Simulation summary

- Cu2GeTe3 in Imm2: r2SCAN formation energy -0.1 eV/atom; vs measured: Cu2GeTe3 (phase not stated): formation enthalpy = -92 kJ/mol (298 K, EMF)